DFT results

When a film of AlGaAs2(001) [P-4m2] [zincblende (100)] on SrO(100) [Fm-3m] is calculated with r2SCAN+rVV10 with HSE06 band edges, the valence band lineup (AlGaAs2 measured from SrO) is 2.54 eV and the conduction band lineup (AlGaAs2 measured from SrO) is -0.481 eV.